Simulation summary

[ωB97M-V//ωB97X-D3(BJ)] gas-phase dissociation LaCl2(NHMe)⁻ → LaCl(NHMe) + Cl⁻ (remark: not checked against measurements): dissociation energy D_0 = 2.73 eV
[ωB97M-V//ωB97X-D3(BJ)] gas-phase dissociation Ga(NMe2)3⁻ → Ga(NMe2)2 + NMe2⁻ (remark: not checked against measurements): dissociation energy D_0 = 2.78 eV
[ωB97M-V//ωB97X-D3(BJ)] gas-phase dissociation PH2(NHtBu)⁺ → PH(NHtBu) + H⁺ (remark: not checked against measurements): dissociation energy D_0 = 8.72 eV
[ωB97M-V//ωB97X-D3(BJ)] the gas-phase dissociation ZrCl4(OMe2)⁻ → ZrCl3(OMe2) + Cl⁻ (remark: not checked against measurements): dissociation energy D_0 = 2.48 eV
[ωB97M-V//ωB97X-D3(BJ)] gas-phase dissociation InMe(acac)⁺ → In(acac)⁺ + CH3, acac: acetylacetonato (remark: not checked against measurements): dissociation energy D_0 = 2.82 eV
[ωB97M-V//ωB97X-D3(BJ)] gas-phase dissociation WCp(CO)(NO)⁺ → W(CO)(NO) + Cp⁺ (remark: not checked against measurements; the double hybrid and the other functionals disagree): dissociation energy D_0 = 6.52 eV
[ωB97M-V//ωB97X-D3(BJ)] gas-phase dissociation TeCl(NMe2)⁺ → TeCl + NMe2⁺ (remark: not checked against measurements; a ground state's spin is unsure; the ion is taken intact, though it has a lower isomer): dissociation energy D_0 = 2.86 eV
[ωB97M-V//ωB97X-D3(BJ)] the gas-phase dissociation SiI(NMe2)⁻ → SiI + NMe2⁻ (remark: not checked against measurements): dissociation energy D_0 = 4.11 eV